First-principles data

Q: What does r²SCAN, for the best-conducting or the mean polarisation give for LiScSi in #189?
A: The first plasmon energy Ep (best-conducting or mean polarisation) is 15.17 eV.

Task: estimate the PBEsol result for Pd2BeZn in P4/mmm.
Answer: volumetric mass density 9.66 g/cc and density of states at the Fermi energy 0.21 per eV per atom

Task: estimate the r²SCAN+rVV10 result for CsBr2Cl in #26.
Answer: net magnetic moment μ 0.00 Bohr magnetons per atom

Q: What does r2SCAN give for CaYSe2 in P4/mmm?
A: The volumetric mass density is 4.83 g/cc, the decomposition energy ΔEd (compound minus competing phases) is 20 meV/atom, the atomisation energy per atom is 4.96 eV/atom and the density of states at the Fermi energy is 0.29 per eV per atom.

Q: What does r2SCAN give for SrHg3Pb in #107?
A: The calculated band gap is 0.00 eV.

Q: What does r²SCAN, of the electrons alone, at long wavelengths give for TlBiTe2 in #166?
A: The optical birefringence is 0.276 and the n is 4.827.

Q: What does r2SCAN give for Na2ZnGeO4 in #7?
A: The electronic dielectric constant is 2.88, the lowest optical phonon frequency at Γ is 99 cm⁻¹, the highest zone-centre phonon wavenumber with the longitudinal-optical (LO) correction is 796 cm⁻¹, the ω_min of the polar optical modes is 207 cm⁻¹ and the static birefringence is 0.26.

Task: estimate the PBE result for ordered LaIn0.25Al0.75 in #38.
Answer: net magnetic moment μ 0.00 Bohr magnetons per atom

Task: estimate the PET-MAD, harmonic (on a structure that the potential relaxed and DFT didn't) result for hcp TcH (element: H).
Answer: lowest zone-center optical phonon frequency (MLIP, imaginary shown as negative) 174 cm⁻¹, ML-potential frequency of the top Gamma-point phonon excluding the LO shift 1066 cm⁻¹, lowest phonon frequency at cell-doubling wavevectors from a machine-learning potential (negative if imaginary) 133 cm⁻¹, most negative phonon frequency (MLIP, 0 if no imaginary modes) 0 cm⁻¹, maximum phonon frequency (machine-learning potential) 1066 cm⁻¹ and average vibrational frequency calculated with a machine-learned force field 483 cm⁻¹

Task: estimate the r²SCAN+rVV10 result for La3TiBi5 in #193.
Answer: E_form -0.97 eV/atom

Q: What does r²SCAN+rVV10 with independent particles and HSE06's gap, where absorption reaches 1 per μm give for MoO2Br2 in #9?
A: The photon energy at which the absorption coefficient reaches 1 μm⁻¹ is 2.30 eV.

Task: estimate the HSE06 result for NbW2HSe6 in Cm.
Answer: calculated direct band gap 1.32 eV